With r2SCAN, we obtain for C on Si's site near the interface of SiO2 on 4H-SiC(11-20) (2.1 Å into the amorphous SiO2 from interface 2, at a site bonded to 4 O) (remark: one site in one model; the same calculation in HSE06 missed its lab check) a (+1/0) charge transition level above the VBM of 4H-SiC of 0.70 eV.